Simulation summary

PET-OMAD-S (machine-learned potential) gives YScIn2N4 [P4/mmm] (+1.2% biaxial strain in the (001) plane) a volume per atom of 13 Å^3/atom.